Calculated properties

gas-phase reaction Zr(vinyl)(OMe)3 → ZrH(OMe)3 + C2H2
functional: r2SCAN-D4//PBE0-D3(BJ)
remark: not checked against measurements; the saddle lies below the separated products
enthalpy of activation at 298 K (one step): 188.6 kJ mol⁻¹

gas-phase reaction InCl3 + HF → InFCl2 + HCl
functional: r2SCAN-D4//ωB97M-V
remark: not checked against measurements; the saddle lies below the separated products; the barrier from the reactants' complex may be much higher
one-step barrier height in enthalpy at 298 K with respect to the free reactants: -9.0 kJ mol⁻¹

gas-phase reaction Pd(hfac)2 + HF → PdF(hfac) + Hhfac, hfac: hexafluoroacetylacetonato
functional: PBE0-D3(BJ)
remark: not checked against measurements; the saddle lies below the separated products; the barrier from the reactants' complex may be much higher
one-step barrier height in enthalpy at 298 K with respect to the free reactants: 67.5 kJ mol⁻¹
entropic term ΔS‡ of the one-step barrier at 298 K and 1 bar, measured from separated reactants: -124 J/(mol K)

gas-phase reaction SiH4 → SiH2 + H2
functional: PBE0-D3(BJ)
remark: the same calculation in ωB97M-V missed its lab check; the saddle lies below the separated products
enthalpy of activation at 298 K (one step): 222.5 kJ mol⁻¹
single-step entropy of activation, ΔS‡, at 298 K and 1 bar: 21 J/(mol K)

silyl-transfer reaction Ni(CH2CHCH2)2 + SiH4 → Ni(CH2CHCH2)(SiH3) + CH3CHCH2 in the gas phase
functional: ωB97M-V//ωB97X-D3(BJ)
remark: not checked against measurements; the saddle lies below the separated products
singlet TS enthalpy relative to isolated reactants (T = 298 K): 59.9 kJ mol⁻¹

gas-phase protolysis Al(CH3CH(CH3)O)(CH3)2 + HCl → Al(CH3CH(CH3)O)(CH3)Cl + CH4
functional: ωB97M-V//ωB97X-D3(BJ)
remark: this method missed its lab check on activation energies
singlet TS enthalpy relative to isolated reactants (T = 298 K): 7.6 kJ mol⁻¹

gas-phase reaction TaO(NMe2)3 → Ta(O)H(NMe2)2 + MeN=CH2
functional: CCSD(T)//PBE0-D3(BJ)
remark: not checked against measurements
enthalpy of activation at 298 K (one step): 193.5 kJ mol⁻¹

gas-phase ligand exchange Pt(acac)2 + AlH(CH3)2 → PtH(acac) + Al(acac)(CH3)2, acac: acetylacetonate
functional: r2SCAN-D4//ωB97X-D3(BJ)
remark: not checked against measurements
singlet TS enthalpy relative to isolated reactants (T = 298 K): -22.4 kJ mol⁻¹

the gas-phase reaction Al(CH3CH(CH2)CH3)2I → Al(CH3CH(CH2)CH3)(CH3)I + CH3CHCH2
functional: PBE0-D3(BJ)
remark: the same calculation in ωB97M-V missed its lab check on main-group barriers
activation enthalpy at 298 K (one step): 141.6 kJ mol⁻¹
single-step activation entropy at 298 K and 1 bar: -10 J/(mol K)

gas-phase reaction MoF6 + Si(NH2)(OSiH3)3 → Mo(NHSi(OSiH3)3)F5 + HF, second reactant: a molecular model of an amino group on oxide; surface modeled: silicon oxynitride
functional: r2SCAN-D4//ωB97X-D3(BJ)
remark: not checked against measurements
singlet TS enthalpy relative to isolated reactants (T = 298 K): 59.2 kJ mol⁻¹

the gas-phase reaction SiF3CH3 → CH3F + SiF2
functional: CCSD(T)//PBE0-D3(BJ)
remark: the same calculation in ωB97M-V missed its lab check on main-group barriers
activation enthalpy at 298 K (one step): 520.1 kJ mol⁻¹

the gas-phase reaction RhCp(CO)2 + H2 → RhH(CO)2 + CpH
functional: PBE0-D3(BJ)
remark: not checked against measurements; the saddle lies below the separated products; oxidative addition wasn't searched
one-step barrier height in enthalpy at 298 K with respect to the free reactants: 134.7 kJ mol⁻¹
entropic term ΔS‡ of the one-step barrier at 298 K and 1 bar, measured from separated reactants: -111 J/(mol K)

gas-phase oxidative addition Ir(C2H4)Cp + H2O → IrH(C2H4)Cp(OH)
functional: ωB97M-V//ωB97X-D3(BJ)
remark: this method missed its lab check on activation energies
singlet TS enthalpy relative to isolated reactants (T = 298 K): 6.1 kJ mol⁻¹

gas-phase abstraction pathway from WO2Cl2 + SiH3 to WO2Cl + SiH3Cl
functional: PW6B95-D3(BJ)//ωB97X-D3(BJ)
remark: the same calculation in ωB97M-V missed its lab check on activation energies; the saddle lies below the separated products; strong spin-orbit coupling is left out
activation enthalpy at 298 K relative to the separated reactants on the doublet surface: -21.3 kJ mol⁻¹

the gas-phase oxidative addition Co(CO)3 + HCl → CoHCl(CO)3
functional: CCSD(T)//ωB97X-D3(BJ)
remark: the same calculation in ωB97M-V missed its lab check on activation energies; its basis overbinds saddles with such heavy atoms, so the barrier is probably too low
activation enthalpy at 298 K relative to the separated reactants on the doublet surface: -25.4 kJ mol⁻¹

gas-phase reaction As(OtBu)3 + NH3 → As(NH2)(OtBu)2 + tBuOH
functional: PBE0-D3(BJ)
remark: not checked against measurements; the barrier from the reactants' complex may be much higher
one-step barrier height in enthalpy at 298 K with respect to the free reactants: 139.9 kJ mol⁻¹
entropic term ΔS‡ of the one-step barrier at 298 K and 1 bar, measured from separated reactants: -163 J/(mol K)

silyl-transfer reaction Ga(C2H5)3 + Si2H6 → Ga(C2H5)2(SiH3) + SiH3CH2CH3 in the gas phase
functional: ωB97M-V//ωB97X-D3(BJ)
remark: not checked against measurements
singlet TS enthalpy relative to isolated reactants (T = 298 K): 125.0 kJ mol⁻¹

gas-phase reaction Hf(OEt)4 + H2O → Hf(OH)(OEt)3 + EtOH
functional: CCSD(T)//PBE0-D3(BJ)
remark: not checked against measurements; the saddle lies below the separated products; the reactants first form a complex; the barrier from the reactants' complex may be much higher
one-step barrier height in enthalpy at 298 K with respect to the free reactants: -9.9 kJ mol⁻¹

the gas-phase abstraction SiH3N(CH3)2 + OH → SiH2N(CH3)2 + H2O
functional: ωB97M-V//ωB97X-D3(BJ)
remark: this method missed its lab check on activation energies
activation enthalpy at 298 K relative to the separated reactants on the doublet surface: -7.9 kJ mol⁻¹

the gas-phase reaction BiH2Et → BiH + C2H6
functional: ωB97M-V//PBE0-D3(BJ)
remark: not checked against measurements; a structure keeps a stray imaginary mode; the products need a change of spin
enthalpy of activation at 298 K (one step): 148.4 kJ mol⁻¹
ΔG^‡ for one step at 298 K, 1 bar: 146 kJ mol⁻¹
ΔG^‡ for one step at 500 K, 1 bar: 145 kJ mol⁻¹
ΔG^‡ for one step at 700 K, 1 bar: 145 kJ mol⁻¹

silyl-transfer reaction HfI4 + SiH4 → Hf(SiH3)I3 + HI in the gas phase
functional: PBE0-D3(BJ)//ωB97X-D3(BJ)
remark: not checked against measurements; the saddle lies below the separated products
singlet TS enthalpy relative to isolated reactants (T = 298 K): 177.0 kJ mol⁻¹

the gas-phase reaction SiH3OCH3 → SiHOCH3 + H2
functional: r2SCAN+rVV10//PBE0-D3(BJ)
remark: the same calculation in ωB97M-V missed its lab check on main-group barriers
activation enthalpy at 298 K (one step): 246.6 kJ mol⁻¹

gas-phase reaction CdEt2 → CdHEt + C2H4
functional: CCSD(T)//PBE0-D3(BJ)
remark: not checked against measurements
enthalpy of activation at 298 K (one step): 213.3 kJ mol⁻¹

gas-phase reaction Si3H8 → SiH3SiSiH3 + H2
functional: optB88-vdW//PBE0-D3(BJ)
remark: the same calculation in ωB97M-V missed its lab check on main-group barriers; the saddle lies below the separated products
activation enthalpy at 298 K (one step): 186.5 kJ mol⁻¹

the gas-phase reaction Ru(EtCp)2 + Si(NH2)4 → Ru(NHSi(NH2)3)(EtCp) + EtCpH, second reactant: a molecular model of an amino group; surface modeled: silicon nitride; EtCpH: 1-ethylcyclopentadiene
functional: r2SCAN-D4//ωB97X-D3(BJ)
remark: not checked against measurements; the saddle lies below the separated products; another of the model's groups binds in the highest saddle, which may lie too low
singlet TS enthalpy relative to isolated reactants (T = 298 K): 166.9 kJ mol⁻¹

the gas-phase reaction BH3 + NH3 → BH2(NH2) + H2
functional: ωB97M-V//PBE0-D3(BJ)
remark: not checked against measurements; the barrier from the reactants' complex may be much higher
one-step barrier height in enthalpy at 298 K with respect to the free reactants: 28.6 kJ mol⁻¹
single-step Gibbs energy of the transition state relative to separated reactants at 298 K and 1 bar: 69 kJ mol⁻¹
single-step Gibbs energy of the transition state relative to separated reactants at 500 K and 1 bar: 97 kJ mol⁻¹
single-step Gibbs energy of the transition state relative to separated reactants at 700 K and 1 bar: 125 kJ mol⁻¹

the gas-phase reaction La(OiPr)3 + H2O → La(OH)(OiPr)2 + iPrOH
functional: ωB97M-V//PBE0-D3(BJ)
remark: not checked against measurements; the saddle lies below the separated products; the reactants first form a complex; the barrier from the reactants' complex may be much higher
one-step barrier height in enthalpy at 298 K with respect to the free reactants: -65.2 kJ mol⁻¹
single-step Gibbs energy of the transition state relative to separated reactants at 298 K and 1 bar: -19 kJ mol⁻¹
single-step Gibbs energy of the transition state relative to separated reactants at 500 K and 1 bar: 14 kJ mol⁻¹
single-step Gibbs energy of the transition state relative to separated reactants at 700 K and 1 bar: 46 kJ mol⁻¹

gas-phase reaction PBr3 + H2O → PBr2(OH) + HBr
functional: PBE0-D3(BJ)
remark: not checked against measurements; the barrier from the reactants' complex may be much higher
one-step barrier height in enthalpy at 298 K with respect to the free reactants: 167.8 kJ mol⁻¹
entropic term ΔS‡ of the one-step barrier at 298 K and 1 bar, measured from separated reactants: -141 J/(mol K)

gas-phase reaction Si2H6 → SiH2 + SiH4
functional: PBE0-D3(BJ)//ωB97M-V
remark: the same calculation in ωB97M-V missed its lab check; the saddle lies below the separated products
enthalpy of activation at 298 K (one step): 172.1 kJ mol⁻¹

gas-phase reaction Mo(CO)5 + HOSiH2OSiH2OH → MoH(OSiH2OSiH2OH)(CO)5, second reactant: a molecular model of a pair of neighbouring silanols; surface modeled: silica
functional: PW6B95-D3(BJ)//ωB97X-D3(BJ)
remark: not checked against measurements; a proton relay through the neighboring OH wasn't searched, and can be far lower
singlet TS enthalpy relative to isolated reactants (T = 298 K): 74.4 kJ mol⁻¹

gas-phase reaction HfI4 + H2S → HfI3(SH) + HI
functional: r2SCAN-D4//PBE0-D3(BJ)
remark: not checked against measurements; the barrier from the reactants' complex may be much higher
one-step barrier height in enthalpy at 298 K with respect to the free reactants: 54.1 kJ mol⁻¹

the gas-phase silylation Si(CH3)3(N(CH3)2) + SiH4 → CH3Si(CH3)2SiH3 + HN(CH3)2
functional: CCSD(T)//ωB97X-D3(BJ)
remark: not checked against measurements
singlet TS enthalpy relative to isolated reactants (T = 298 K): 192.0 kJ mol⁻¹